DFT results

We ran LDA on Pd2Te3 (11-20) (R-3) (slab thickness = 10.6 Å) and found that its work function is 5.13 eV.

We ran r2SCAN on HfNb5Pd4Al6 (Amm2) and found that its density is 7.491 g/cm³, its mean distance to the nearest neighbour is 2.747 Å, its lattice constant a is 5.943 Å, its lattice constant b is 12.62 Å, its lattice constant c is 7.272 Å and its mean distance from Hf to its 12 nearest neighbours is 2.894 Å.

When Fe2AlGe (P4/mmm) is calculated with r2SCAN, the density of states within about 0.4 eV of the Fermi level is 0.759 states/eV per atom, the spin polarisation near the Fermi level is -27.76 % and the largest spin moment on one atom is 0.162 μB.

When CdGa2HfO6 (11-20) (P-3m1) (slab thickness = 3.4 Å) is calculated with r²SCAN+D3(BJ)-ATM, the ionization potential is 6.90 eV.

We ran rVV10 on a neutral Br vacancy (3-fold site) in Sc2Br2Cl (C2/m) (30-atom cell, from the pure elements) and found that its defect formation energy is 3.87 eV.

We ran r2SCAN on a neutral oxygen monovacancy (V_O) in Sr2TiGaO6 (Fm-3m) (relative to the pure elements, supercell of 30 atoms) and found that its defect formation energy is -0.38 eV.

We ran HSE06 on a neutral lithium monovacancy (V_Li) in ordered Cs0.6Li0.4Br (Imm2) (30 atoms per supercell) and found that its mean outward shift of the defect site's first shell of neighbours is 0.292 Å and its largest shift of a host atom is 0.942 Å.

When SnTa2Te6 (P-1) is calculated with vdW-DF-C09, the density of states within about 0.4 eV of the Fermi level is 0.516 states/eV per atom.

We ran r²SCAN+SOC on a sulfur-on-nitrogen substitution (S_N) (site 1 of 4) in TiNbW4N6 (Pmm2) (1 out of 12) and found that its substitution energy is 2.33 eV.

We ran PET-MAD-S 1.6 (machine-learned potential) on a tellurium-on-antimony substitution (Te_Sb) (site 1 of 2) in ordered AlAs0.6Sb0.4 (Cm) (1 out of 6) and found that its substitution energy is -0.52 eV.

When Na4GaI5 (100) (C2/m) (slab thickness = 13.1 Å) is calculated with MS1 (remark: doubtful: it includes the strain energy of another functional's geometry), the surface energy is 0.26 J/m².

When RbNaSe (100) (P4/nmm) (slab thickness = 7.2 Å) is calculated with r2SCAN, the surface energy is 0.40 J/m².

When a neutral N interstitial in Mg14MnGa (P-6m2) (48-atom cell) is calculated with PBEsol, the density of states within about 0.4 eV of the Fermi level is 0.444 states/eV per atom, the spin polarisation near the Fermi level is -18.96 % and the largest spin moment on one atom is 3.840 μB.

When Mg2ZnN2 (110) (I4/mmm) (slab thickness = 8.8 Å) is calculated with HSE03, the electron affinity is 3.13 eV.

We ran PBEsol on a platinum-on-copper substitution (Pt_Cu) (next to 6 Au and 6 Cu) in Au4Cu5 (I4/mmm) (1 out of 15) and found that its density of states within about 0.4 eV of the Fermi level is 0.290 states/eV per atom.

When Ca2Zn3 (100) (Immm) (slab thickness = 4.4 Å) is calculated with HSEsol (remark: doubtful), the density of states within about 0.2 eV of the Fermi level is 0.791 states/eV per atom.